DFT results

formula; symmetry; case; functional; remark; result; observed
rock-salt NbC; -; -; r2SCAN; -; "ρ_calc 7.745 g/cm^3; mean nearest-neighbour (NN) spacing 2.241 angstrom; a 4.481 angstrom; average Nb-site bond length (6 nearest neighbors) 2.241 angstrom"; density = 7.82 g/cm³ (cubic, 298 K), a = 4.46 Å (fcc, pyrolytic deposit)
Zr3InN; Pm-3m; -2% uniaxial strain along [001]; r2SCAN; -; "ρ_calc 7.282 g/cm^3; mean nearest-neighbour (NN) spacing 2.430 angstrom; minimum first-shell distance around N 2.209 angstrom; largest N–ligand distance in the first coordination shell 2.279 angstrom; mean lateral strain ε_lat 1.081 %"; -
CuAgO; No. 11; -; r2SCAN; -; "ρ_calc 6.840 g/cm^3; mean nearest-neighbour (NN) spacing 1.916 angstrom; a 4.774 angstrom; cell parameter along the b axis 6.076 angstrom; unit-cell edge length c 6.423 angstrom; lattice parameter β (conventional cell) 102.4 °"; -
Co4ZrHf2Ge2Si2; No. 71; -; r2SCAN; -; "ρ_calc 9.473 g/cm^3; mean nearest-neighbour (NN) spacing 2.440 angstrom; a 3.747 angstrom; cell parameter along the b axis 6.495 angstrom; unit-cell edge length c 12.75 angstrom; average Co-site bond length (10 nearest neighbors) 2.562 angstrom"; -
PbCoRhTi; No. 216; -; r2SCAN; not the ground state; "ρ_calc 11.00 g/cm^3; mean nearest-neighbour (NN) spacing 2.734 angstrom; a 6.314 angstrom; average Pb-site bond length (8 nearest neighbors) 2.734 angstrom"; -
Ni3PdRh3Fe7; No. 99; -; PBEsol; -; "ρ_calc 9.788 g/cm^3; mean nearest-neighbour (NN) spacing 2.521 angstrom; a 2.586 angstrom; unit-cell edge length c 24.91 angstrom; average Rh-site bond length (12 nearest neighbors) 2.589 angstrom"; -
SnNiRe; No. 129; -; r2SCAN; -; "ρ_calc 12.10 g/cm^3; mean nearest-neighbour (NN) spacing 2.528 angstrom"; -
NiNb2; No. 65; atomic ordering with Cmmm symmetry; r2SCAN; -; "ρ_calc 8.741 g/cm^3; mean nearest-neighbour (NN) spacing 2.626 angstrom; a 4.234 angstrom; cell parameter along the b axis 12.70 angstrom; unit-cell edge length c 3.455 angstrom"; -
AlGa2BN4; No. 187; -; r2SCAN; -; "ρ_calc 4.838 g/cm^3; mean nearest-neighbour (NN) spacing 1.822 angstrom; a 3.156 angstrom; unit-cell edge length c 9.281 angstrom; average Ga-site bond length (5 nearest neighbors) 2.021 angstrom"; -
TiGe; Cmmm; -; r2SCAN; -; "ρ_calc 6.245 g/cm^3; mean nearest-neighbour (NN) spacing 2.618 angstrom; a 3.695 angstrom; cell parameter along the b axis 4.676 angstrom; unit-cell edge length c 3.709 angstrom; average Ge-site bond length (12 nearest neighbors) 2.861 angstrom"; TiGe (orthorhombic, Pmm2): density = 5.86 g/cm³
CuMg7O8; No. 166; -; r2SCAN; -; "ρ_calc 4.056 g/cm^3; mean nearest-neighbour (NN) spacing 2.095 angstrom; a 2.970 angstrom; unit-cell edge length c 58.14 angstrom; average Cu-site bond length (6 nearest neighbors) 2.125 angstrom"; -
L10 FePd; -; -; PBEsol; not the ground state; "ρ_calc 10.26 g/cm^3; mean nearest-neighbour (NN) spacing 2.632 angstrom; a 2.680 angstrom; unit-cell edge length c 3.654 angstrom; average Pd-site bond length (12 nearest neighbors) 2.648 angstrom"; a = 2.73, c = 3.73 Å (L1_0, small primitive tetragonal cell)
W5Ti4Al; No. 123; -; r2SCAN; -; "ρ_calc 12.00 g/cm^3; mean nearest-neighbour (NN) spacing 2.725 angstrom; a 3.257 angstrom; unit-cell edge length c 14.85 angstrom; average Al-site bond length (8 nearest neighbors) 2.672 angstrom"; -
PtCrF6; No. 2; alternating spin-up and spin-down (100) planes; PBEsol; -; "ρ_calc 6.079 g/cm^3; mean nearest-neighbour (NN) spacing 1.900 angstrom"; -
ordered LaAs0.5Sb0.5; No. 227; -; PBEsol; -; "ρ_calc 6.367 g/cm^3; mean nearest-neighbour (NN) spacing 3.109 angstrom; a 12.56 angstrom"; -
Ag3LiNaKP2; No. 160; -; r2SCAN; -; "ρ_calc 4.248 g/cm^3; mean nearest-neighbour (NN) spacing 2.646 angstrom; a 5.638 angstrom; unit-cell edge length c 19.36 angstrom; average Ag-site bond length (2 nearest neighbors) 2.452 angstrom"; -
ordered TiS1.5Te0.5; No. 156; -; r2SCAN+D3(BJ); -; "ρ_calc 4.213 g/cm^3; mean nearest-neighbour (NN) spacing 2.472 angstrom; a 3.482 angstrom; unit-cell edge length c 12.00 angstrom; average Ti-site bond length (6 nearest neighbors) 2.506 angstrom"; -
AlAg2NaCl6; No. 225; -; HSE06; -; "ρ_calc 3.326 g/cm^3; mean nearest-neighbour (NN) spacing 2.568 angstrom; a 9.849 angstrom; average distance from the Cl site to its first coordination shell 2.298 angstrom"; -
Ga2In; No. 139; -; PBEsol; -; "ρ_calc 6.902 g/cm^3; mean nearest-neighbour (NN) spacing 2.956 angstrom; a 3.108 angstrom; unit-cell edge length c 12.67 angstrom; average Ga-site bond length (12 nearest neighbors) 3.041 angstrom"; -
MgLaPO; No. 166; -; PBEsol; -; "ρ_calc 4.511 g/cm^3; mean nearest-neighbour (NN) spacing 2.433 angstrom; a 4.131 angstrom; unit-cell edge length c 31.42 angstrom; average La-site bond length (4 nearest neighbors) 2.432 angstrom"; -
ordered Fe7Al0.5Ga0.5; No. 65; -; PBEsol; -; "ρ_calc 8.171 g/cm^3; mean nearest-neighbour (NN) spacing 2.417 angstrom; a 5.714 angstrom; cell parameter along the b axis 7.904 angstrom; unit-cell edge length c 7.907 angstrom; average Ga-site bond length (8 nearest neighbors) 2.459 angstrom"; -
MnPd3Au4; Immm; -; r2SCAN; -; "ρ_calc 14.86 g/cm^3; mean nearest-neighbour (NN) spacing 2.793 angstrom; a 3.987 angstrom; cell parameter along the b axis 4.059 angstrom; unit-cell edge length c 16.04 angstrom; average Au-site bond length (12 nearest neighbors) 2.860 angstrom"; -
CuZn3Se4; No. 215; -; PBEsol; -; "ρ_calc 5.497 g/cm^3; mean nearest-neighbour (NN) spacing 2.394 angstrom; a 5.581 angstrom; average Se-site bond length (4 nearest neighbors) 2.417 angstrom"; -
SnBi2CaO6; No. 187; -; HSE06; -; "ρ_calc 7.178 g/cm^3; mean nearest-neighbour (NN) spacing 2.151 angstrom; a 3.805 angstrom; unit-cell edge length c 12.41 angstrom; average Sn-site bond length (5 nearest neighbors) 2.089 angstrom"; -